BaBiNa (space group P-62m, No. 189), at 600 K; r2SCAN+rVV10; frequency at 50% cumulative lattice thermal conductivity 35 cm^-1; frequency at 90% cumulative lattice thermal conductivity 61 cm^-1
tetragonal AuCsI3 perovskite; r2SCAN + SOC (remark: The undoped crystal's own electrons and holes change the coefficient by 10 μV/K or more up to 10¹⁹ per cm³ at 600 K and up to 10¹⁹ at 900 K, and the second set's often at heavier doping and lower temperature too. Those values, of which some even have their sign reversed, hang on the gap, and on giving electrons and holes the same relaxation time. r2SCAN usually makes a gap too narrow. HSE06 gives these bands a gap of 0.73 eV); undoped conductivity σ along lattice vector a divided by scattering time τ at room temperature 0.00091 ×10¹⁸ per Ω m s; undoped conductivity σ along lattice vector a divided by scattering time τ at 600 K 0.25 ×10¹⁸ per Ω m s; undoped conductivity σ along lattice vector a divided by scattering time τ at 900 K 1.9 ×10¹⁸ per Ω m s; intrinsic c-axis conductivity per unit relaxation time (σc/τ) at room temperature 2.2e-05 ×10¹⁸ per Ω m s; intrinsic c-axis conductivity per unit relaxation time (σc/τ) at T = 600 K 0.0061 ×10¹⁸ per Ω m s; intrinsic c-axis conductivity per unit relaxation time (σc/τ) at T = 900 K 0.054 ×10¹⁸ per Ω m s